Simulation summary

1. calcium lead titanium oxide CaPbTi₂O₆ (space group Pmm2): GGA-PBE ΔH_f -2.74 eV/atom
2. tungsten molybdenum tantalum sulfide W₂MoTaS₈ (space group P6̄m2): r2SCAN meta-GGA (remark: doubtful: it includes the strain energy of another functional's geometry) ΔH_f -0.97 eV/atom
3. CdIn2SiO6 (space group P4/mmm): GGA-PBE ΔH_f -0.95 eV/atom
4. potassium yttrium cadmium nitride KYCdN₂ (space group P4̄m2): GGA-PBEsol ΔH_f -0.41 eV/atom
5. RbH₈AlN₄ (space group P4/n): SevenNet-l3i5+D3(BJ) (machine-learned potential) ΔH_f -0.57 eV/atom
6. bismuth chromium manganese oxide Bi₃Cr₂MnO₉ (space group Cmc2₁): PBE+U ΔH_f -1.82 eV/atom
7. lutetium zirconium nitride Lu₃ZrN₄ (space group Pm3̄m): PET-OMAD-S (machine-learned potential) ΔH_f -1.75 eV/atom
8. Pb₄CGe₃ (space group Amm2): PBE+D3(BJ) (remark: doubtful: it includes the strain energy of another functional's geometry) ΔH_f 0.69 eV/atom